PET-OMat-S (machine-learned potential) run on Ti₃V₃C₄ [P3m1] finished: formation enthalpy = -0.5 eV per atom